First-principles data

Ag1 Cu3 Sc4 in Im-3m was studied in r2SCAN, where its formation enthalpy equals -0.25 eV per atom.

the (101) C1 O1 Zr2 surface in I41/amd was studied in r2SCAN, where its electron work function equals 2.26 eV.

Au1 Pd5 Sn2 in Pbam was studied in r2SCAN, where its shear modulus μ equals 48 GPa and its Young's modulus E equals 130 GPa.

Al16 La3 Nb8 Th1 in I4/mmm was studied in r2SCAN, where its density ρ equals 5.59 g cm⁻³, its E_hull (compound itself excluded from the hull) equals 51 meV/atom, its cohesive energy of the solid equals 4.93 eV per atom and its DOS at the Fermi level equals 0.70 per eV per atom.

the (111) B2 Rh5 Sc3 surface in P4/mbm was studied in r2SCAN, where its surface energy per unit area equals 2.25 J m⁻².

Within HSE06, CaCr2O4 in Cmcm is found to have a theoretical minimum vertical gap between the valence and conduction bands of 3.98 eV, a density ρ of 4.83 g cm⁻³ and an E_hull (compound itself excluded from the hull) of 64 meV/atom. As measured, CaCr2O4 (phase not stated) has a density of 4.8 g/cm³ (pycnometry).

the (103) Al2 Ca1 Pt2 surface in I4/mmm was studied in r2SCAN, where its electron work function equals 3.90 eV.

Within r2SCAN+rVV10, Cs1 Mo2 Rb1 Sb3 Se3 Tc3 W1 in P21/m (remark: the magnetic order is undecided) is found to have a magnetic moment of 0.03 μB per atom.

Hg2 Pd5 Sb1 in P4/mmm was studied in r2SCAN, where its shear modulus μ equals 31 GPa and its Young's modulus E equals 87 GPa.

CsAgF4 in Cmc21 was studied in r2SCAN+rVV10, where its magnetic moment equals 0.00 μB per atom.

Ga2 Ge1 S1 in I-42d was studied in the study of doping limits (r2SCAN, against HSE06's band edges), where its n-type pinning energy below the CBM equals 0.29 eV and its p-type Fermi level limit above Ev equals 0.21 eV.

Co2 Si1 Zn1 in P4/mmm was studied in r2SCAN, where its formation enthalpy equals -0.27 eV per atom.

Within r2SCAN+U, Cu2 Ni3 O8 Te2 in R-3m is found to have a formation enthalpy of -0.91 eV per atom.

Hf1 Rb2 Te3 in P21/c was studied in r2SCAN+rVV10, where its magnetic moment equals 0.00 μB per atom.

Al7 Co2 Ga3 Zr2 in I4mm was studied in r2SCAN, where its density ρ equals 5.18 g cm⁻³, its E_hull (compound itself excluded from the hull) equals 46 meV/atom, its cohesive energy of the solid equals 4.35 eV per atom and its DOS at the Fermi level equals 0.35 per eV per atom.

Within HSE06, K6Li5TlBa5Zn6GeF36 in Cm is found to have a theoretical band gap of 5.29 eV.

Within r2SCAN, a hydrogen interstitial in D03 TbMg3 (remark: 4f moments left out) is found to have an E_bind (single H interstitial) of 0.21 eV, a lattice volume expansion due to a single hydrogen interstitial of 0.8 Å^3 and a net spin moment change of the simulation cell after inserting one hydrogen atom of 0.00 μ_B.

Ga2 Mn2 S5 in P-3m1 was studied in r2SCAN, where its magnetic moment equals 0.00 μB per atom.

The (001) surface of CsCa3O in P4mm was studied in PBEsol, where its surface energy per unit area equals 0.08 J m⁻².

Bi12 O20 Zn1 in I23 was studied in r2SCAN (remark: the magnetic order is undecided), where its largest local moment equals 0.12 μ_B, its μ0M equals 0.04 T, its magnitude of the spin polarisation P at the Fermi energy equals 56 % and its ferromagnetic stabilization energy relative to the lowest competing magnetic order equals 2 meV per magnetic atom.

Within r2SCANh, Cu1 Gd1 Hg7 S8 Se8 Zn7 in Cm is found to have a V/N of 24.4 Å3/atom.

Within r2SCAN, the (210) Fe1 Ge1 Ir1 Ru1 surface in P21/m is found to have a surface energy per unit area of 1.86 J m⁻².

Within r2SCAN, Ba3La9O15N in Pm is found to have a density ρ of 6.44 g cm⁻³, an E_hull (compound itself excluded from the hull) of 25 meV/atom and a cohesive energy of the solid of 6.49 eV per atom.

Within r2SCAN+rVV10, the (01-15) Mg2 Si2 Te1 Y2 surface in R-3m is found to have a valence band maximum below the vacuum level of 3.89 eV.

Sc3Ta2Pb2B8 in R-3m was studied in r2SCAN, where its magnetic moment equals 0.00 μB per atom.

Within r2SCAN, the (114) Au7 Li1 surface in I4/mmm is found to have an electron work function of 4.91 eV.

Cl1 P1 Zn2 in I-42d was studied in r2SCAN, where its V/N equals 21.9 Å3/atom.

The (331) surface of Pt6CuGe in Fm-3m was studied in r2SCAN, where its surface energy per unit area equals 1.65 J m⁻².

B1 C2 N1 in Cm was studied in r2SCAN+rVV10, where its density ρ equals 2.31 g cm⁻³, its E_hull (compound itself excluded from the hull) equals 109 meV/atom and its cohesive energy of the solid equals 7.22 eV per atom.

La3 Mg2 Si3 in P63/mcm (face: (0 0 1)) was studied in r2SCAN+rVV10, where its area fraction of {0001} facets in the Wulff shape equals 16 %.

Within r2SCAN, Mo16 N21 in P-62m is found to have a shear modulus μ of 209 GPa and a Young's modulus E of 518 GPa.

A vacancy on the oxygen sublattice in Be1 O4 Zn3 in I-42m was studied in r2SCAN, against HSE06's band edges, where its EC − ED of the O vacancy equals 1.60 eV and its ionisation energy of the defect's deepest level with respect to the closer band edge equals 1.60 eV.